DFT results

formula & case & functional & remark & ¹⁷O quadrupolar coupling constant C_Q [MHz] & EFG tensor asymmetry \\
\hline
amorphous In-Zn-O with In:Zn = 2:1 & O atom (bonded to 3 In and 1 Zn; 2.65 Å from the defect) at two interstitial H from a split H2 (charge 0; as one H on metal and a hydroxyl; the metals nearest to either H are Zn at 1.6 Å, Zn at 2.4 Å, In at 2.5 Å, Zn at 2.6 Å and In at 2.7 Å) & r2SCAN & such values missed their lab check; a learned potential made the glass & -1.70 & 0.34 \\
amorphous Ga-Zn-O with Ga:Zn = 2:1 & O atom (neighbours Ga at 1.86 Å (which has 4 O), Ga at 1.89 Å (4 O), Ga at 1.95 Å (3 O); 3.18 Å from the defect) at an O vacancy (charge 0; the missing O was bonded to 2 Ga and 1 Zn; nearest metals Zn at 1.6 Å, Ga at 1.7 Å, Ga at 2.4 Å, Ga at 3.1 Å and Ga at 3.2 Å) & HSE06 on r2SCAN geometries & such values missed their lab check; a learned potential made the glass & 5.38 & 0.24 \\